r2SCAN+rVV10 run on monoclinic Nb7 S12 (C2/m) finished: N(E_F) = 0.48 per eV per atom
r2SCAN meta-GGA run on monoclinic Na3 Pa1 S6 Sc2 (C2/m) finished: N(E_F) = 0.43 per eV per atom
r2SCAN meta-GGA run on orthorhombic Ni1 Pt3 V2 (Cmmm) finished: N(E_F) = 0.92 per eV per atom
r2SCAN meta-GGA run on rhombohedral Cu2 Rh7 Y3 (R-3m) finished: N(E_F) = 0.59 per eV per atom
r2SCAN meta-GGA run on tetragonal Co3 Ti2 Zn1 (P4/mmm) finished: N(E_F) = 0.58 per eV per atom
r2SCAN meta-GGA run on orthorhombic Ir2 Mg2 Ti1 (Cmmm) finished: N(E_F) = 0.31 per eV per atom
r2SCAN meta-GGA run on tetragonal As1 Ga1 Pd2 Sr1 (P4/nmm) finished: N(E_F) = 0.63 per eV per atom
r2SCAN meta-GGA run on orthorhombic In1 N2 Zr4 (Cmcm) finished: N(E_F) = 0.36 per eV per atom